AgCu [R-3m, #166] by GGA-PBEsol → formation enthalpy 0.1 eV per atom